Compound, Space group, System, Method, Electron affinity [eV]
Ca₃NiMnO₆, R3̄c, "(101̄1)-oriented surface, outermost layer O, subsurface CaNi, from the bulk band edges", r2SCAN+U, 2.15
InTa3O9, P21/m, "(001) surface, ending in 2 O over In, from the bulk band edges", r²SCAN, 4.11